DFT results

r²SCAN+D3(BJ) predicts that AuAsTe [No. 29] has an energy of formation of -0.03 eV/atom.
DFT-LDA gives the rubidium silver arsenide Rb₅AgAs₂ [No. 166] (remark: doubtful: it includes the strain energy of another functional's geometry) an energy of formation of -0.33 eV/atom.
PET-MAD-S 1.6 (machine-learned potential) predicts that the silver gold tin antimonide AgAu₅Sn₄Sb₄ [No. 2] has an energy of formation of -0.05 eV/atom.
DFT (PBEsol) predicts that intermetallic ZrNb₄VIr₂ [No. 115] has an energy of formation of -0.41 eV/atom.
DFT (PBEsol) predicts that ordered Hf₀.₅Zr₀.₅N [No. 187] has an energy of formation of -1.87 eV/atom.
DFT-LDA gives Ba2Pt2Al [R-3m] (remark: doubtful: it includes the strain energy of another functional's geometry) an energy of formation of -0.73 eV/atom.
DFT (PBEsol) gives the chromium gallium carbide Cr₃GaC [No. 63] an energy of formation of -0.09 eV/atom.
PET-OMat-S (machine-learned potential) gives ordered Ta₂Ge₀.₅Si₀.₅ [No. 124] an energy of formation of -0.43 eV/atom.